DFT results

| formula | case | theory | remark | result |
|---|---|---|---|---|
| amorphous 10:1:1 indium-gallium-zinc oxide | O atom (bonded to 4 In at 2.17 to 2.30 Å), quenched sample no. 2, free of defects | r2SCAN with semicore states | such values missed their lab check; a learned potential made the glass | quadrupole coupling C_Q of ¹⁷O 3.22 MHz |
| oxygen-deficient ferroelectric o-phase Hf$_{0.5}$Zr$_{0.5}$O$_2$ (Pca2_1), uncompensated, O-site vacancy fraction 1.56% | zero stress, one Hf$_{16}$Zr$_{16}$O$_{63}$ SQS supercell, coherent switching, oxygen moving across the cation planes, Pbcm pathway | r2SCAN meta-GGA | the same calculation in r2SCAN+rVV10 missed its lab check; real films switch at far lower fields | intrinsic coercive field from the path's steepest slope (forward) 15.8 MV/cm; intrinsic coercive field from the path's steepest slope (backward) 15.9 MV/cm |
| gas-phase cleavage of the Pd⁺–S bond in PdS⁺ to give Pd⁺ and S | - | ωB97M-V//ωB97X-D3(BJ) | not checked against measurements; includes a large, rough spin-orbit shift | dissociation energy at 0 K 2.18 eV |
| am-InGaZnO$_4$ | O atom (bonded to 2 In, 1 Ga and 1 Zn; 3.65 Å from the defect) at interstitial H (charge -1; as a hydroxyl; nearest metals Zn at 2.4 Å, Ga at 2.5 Å, Ga at 2.5 Å, In at 2.7 Å and Zn at 3.2 Å) | LAK on r2SCAN geometries | such values missed their lab check; a learned potential made the glass; metals trap two of the electrons, and in HSE06 such forms are almost never as stable as charge +1; includes a lasting rearrangement of the glass | quadrupole coupling C_Q of ¹⁷O 1.61 MHz |
| pristine NiAl(110) | N atom (bonded to 2 C and Sn) of intact adsorbed Sn(NMe2)4, θ = 1.08 nm⁻² | RPBE ΔSCF on r2SCAN+rVV10 geometries | not checked against measurements; partly dissociated, with a bond stretched by over 18%; the hole is probably overscreened in this small cell; a charge-transfer final state, so the main line may lie higher | core-level N 1s binding-energy shift (relative to N bonded to 2 C and Sn in gaseous Sn(NMe2)4, after adding the adsorbate-free surface's work function) -0.61 eV |
| GaN | complex of a Fe-for-Ga substitution and interstitial N (Fe$_{\mathrm{Ga}}$–N$_{\mathrm{i}}$), charge -1, Cs symmetry, local vibrational mode: the 3rd highest of 3, in a phonon gap | HSE06 at r2SCAN's lattice | its lab check passed, but had no case like this | harmonic wavenumber 471 cm-1 |
| (103) symmetric tilt boundary with tilt axis [010] in C11b WSi$_2$ | - | LAK + Landauer transport | the same calculation in r2SCAN missed its lab check on pure metals' clean boundaries; sensitive to the cell, as the crystal has few channels | specific resistance 6.65 fΩ m²; mean electron reflection probability 49.7 %; Landauer conductance per area 0.07480 ×10¹⁵ S/m² |
| otherwise H-covered Si(001)-2×1 | reaction Ge2H6(g) → Ge2H5* + H* (dissociative adsorption; Ge2H5 goes to the Ge atom and H to the Si atom) at the two atoms of one dimer (bare Si and bare Ge), 2.36 nm² cell | ωB97M-V//r2SCAN+rVV10 | not checked against measurements | adsorption energy before reaction (negative if bound) -0.65 eV; reaction energy (from the separated reactants to the product) -2.60 eV |
| otherwise adsorbate-free Si(001)(2×1) | band of the Si-Si stretch of SiH bonded to Ge and two Si (mixed with the motion of the slab's own bonds; one mode per cell) at the reacting site after the step SiH2* → SiH* + H* (bridging neighbouring atoms of two dimers in one row (Si and Ge)), A$_{cell}$ = 2.4 nm² | DFT (PBEsol) | not checked against measurements; the product may have lower forms | infrared intensity (per cell, field normal to the surface) 0.0 km/mol |
| gaseous WCp(CO)(NO) | name: carbonyl(cyclopentadienyl)(nitrosyl)tungsten | PBE0-D3(BJ)//ωB97X-D3(BJ) | not checked against measurements; a ground state's spin is unsure | vertical electron affinity 1.37 eV; adiabatic electron affinity 1.61 eV |
| a-SiO$_2$ with an OH site density of 4.1 sites/nm² | TiCl4 adsorbed on a full inhibitor layer of bis(dimethylamino)dimethylsilane (bound by SiMe2(NMe2)2 + H* → SiC4H12N* + C2H7N; 2.1 per nm²), A = 1.45 nm², P = 10 Pa | transition-state theory on HSE06-D3(BJ)//r2SCAN+rVV10 | not checked against measurements; one patch of a glass that a learned potential made; the slab has a lower form; with estimated vibrations | log10 of the equilibrium fractional coverage by the intact molecule, ignoring reactions (250 °C) -7.2 |
| gaseous GeCl2(OiPr) | name: dichloro(isopropoxo)germanium | B2GP-PLYP-D3(BJ)//ωB97X-D3(BJ) | not checked against measurements | vertical ionization energy 8.85 eV; vertical electron affinity 2.37 eV; adiabatic electron affinity 3.49 eV; anion vertical detachment energy 4.32 eV |
| splitting of CNC(CH3)NCO* into co-products CH3C(N)NC* and CO* on the (111) face of iridium | - | optB88-vdW//rev-vdW-DF2 | not checked against measurements | reaction energy (each species adsorbed separately) -0.33 eV |
| amorphous In-Ga-Zn oxide (In:Ga:Zn = 1:4:1) | O atom (bonded to 3 Ga; 2.83 Å from the defect) at an O vacancy holding one H (charge +1; as H on metal; the missing O was bonded to 3 Ga; nearest metals Ga at 1.8 Å, Ga at 2.0 Å, Ga at 2.1 Å, Ga at 2.8 Å and Ga at 3.4 Å) | r2SCAN meta-GGA | not checked against measurements; a learned potential made the glass; without the cell's charged background, about 0.2 eV higher per unit of positive charge; with the core hole its sign may differ | initial-state O 1s binding-energy shift (relative to its element's mean in the defect-free film) 0.31 eV; initial-state O 1s binding-energy shift (relative to the same atom without the defect) 0.09 eV |
| diamond (C) | Ce on a lattice site (Ce$_{\mathrm{C}}$), electrically neutral, 1x10^20 defects/cc | HSE06 (partly with r2SCAN force constants) + T-matrix and Boltzmann transport | the same calculation in r2SCAN missed its lab check; from a small supercell, whose images affect the defect strongly | reduction of the lattice thermal conductivity at 300 K 84 %; added thermal resistivity at 300 K 2.0 m K/kW |
| c-BN | S-for-N substitution (S$_{\mathrm{N}}$), q = +1, n$_{def}$ = 1 × 10²⁰ cm⁻³, no scattering by free carriers | r2SCAN + T-matrix and Boltzmann transport | this method missed its lab check on dopants that give free carriers; the defect's scattering is probably a little low | mean phonon-defect scattering rate from the force-constant change alone (3 THz) 0.012 ns⁻¹; mean phonon-defect scattering rate from the force-constant change alone (4 THz) 0.041 ns⁻¹; mean phonon-defect scattering rate from the force-constant change alone (6 THz) 0.25 ns⁻¹; mean phonon-defect scattering rate from the force-constant change alone (8 THz) 0.96 ns⁻¹; mean phonon-defect scattering rate from the force-constant change alone (12 THz) 5.8 ns⁻¹; mean phonon-defect scattering rate from the force-constant change alone (16 THz) 32 ns⁻¹ |
| beta-N$_4$Si$_3$ | complex of a C-for-N substitution and a H interstitial (C$_{\mathrm{N}}$–H$_{\mathrm{i}}$), charge -1, spin 1/2, on the N site with 3 Si at a mean 1.74 Å, about Cs symmetry, nucleus: Si with 4 N at 1.70 to 1.73 Å, 3.12 Å from the atom with the most spin | PBEsol on HSE06 geometries | this charge is never the stable one; the isotropic part lacks core polarization | isotropic ²⁹Si hyperfine coupling a -129 MHz; axial ²⁹Si hyperfine coupling b (A∥ = a + 2b) -5.11 MHz |
| pristine CoSi$_2$(111) terminated by a complete Si–Co–Si triple layer | surface Co atom (bonded to 7 Si, and to Zn of the adsorbate; 0.6 Å below the adsorbate-free surface's top heavy atom; one of 2 alike) beside reacted ZnEt2 (split into C2H5Zn (on Co and Si) and C2H5 (on Si)), θ = 0.91 nm⁻² | RPBE ΔSCF on r2SCAN+rVV10 geometries | its lab check passed, but had no case like this; its calibration, in a metal, may not carry over; other products may be lower | core-level Co 2p3/2 binding energy (from the Fermi level, calibrated to one measured line) 778.32 eV |
| a-HfO$_2$ with an OH site density of 6.7 sites/nm² | reaction O-H* + Hf(MeCp)2Me(OMe) → O-Hf(MeCp)2Me* + MeOH (Hf(MeCp)2Me(OMe) = methoxo(methyl)bis(methylcyclopentadienyl)hafnium) at a full inhibitor layer of acetylacetone (enol) (bound by Hacac + OH* → C5H7O2* + H2O; 3.3 per nm²), slab cell with a surface area of 1.19 nm² | HSE06-D3(BJ)//r2SCAN+rVV10 | not checked against measurements; a spectator ligand has slipped on or left its metal; a surface atom is drawn up, over an unknown barrier; one patch of a glass that a learned potential made | reaction energy (from the separated reactants to the adsorbed products) 1.84 eV; reaction energy (from the separated reactants to the separated products) 2.74 eV |
| polar o-ZrO$_2$ co-doped on the cation sublattice with Gd (3.12%) and Ta (3.12%) | zero stress, one Zr$_{30}$GdTaO$_{64}$ SQS supercell, coherent switching, oxygen moving across the cation planes, Pbcm pathway | r2SCAN+rVV10 | 4f levels left out | volume per cation site (at the transition state) 33.17 Å³; computed band gap (at the transition state) 4.2 eV |
| amorphous In-Zn oxide (In:Zn = 1:1) | O atom (bonded to 3 In and 1 Zn; 3.63 Å from the defect) at interstitial H (charge +1; as a hydroxyl; nearest metals In at 2.5 Å, In at 2.6 Å, In at 2.9 Å, In at 3.2 Å and Zn at 3.2 Å) | r2SCAN meta-GGA | not checked against measurements; a learned potential made the glass; includes a lasting rearrangement of the glass; without the cell's charged background, about 0.2 eV higher per unit of positive charge; with the core hole its sign may differ | initial-state O 1s binding-energy shift (relative to its element's mean in the defect-free film) 0.04 eV; initial-state O 1s binding-energy shift (relative to the same atom without the defect) -0.04 eV |
| the reaction Ru(cymene)(chd)* → Ru(cyclo[C(CH(CH3)2)CHCHC(CH2)CHCH])(chd)* + H* on Ru(0001) precovered with 5.7 NH per nm² | 1.59 nm² cell, chd: 1,3-cyclohexadiene, cymene: p-cymene | rev-vdW-DF2 | this method missed its lab check on clean surfaces' barriers | activation barrier from the adsorbed reactant 0.63 eV |
| Rh(211) with adsorbed cyclo-CCCCHCHCH | - | optB88-vdW//rev-vdW-DF2 | the same calculation in rev-vdW-DF2 missed its lab check | formation energy (against CH4(g) and H2(g)) 6.22 eV |
| two-atom system of uncharged Mo and La in free space | lowest-energy state found, zero impact parameter, as a function of c.m. collision energy | scalar-relativistic Hartree-Fock | not checked against measurements | distance of closest approach (at 3000 eV) 0.514 Å |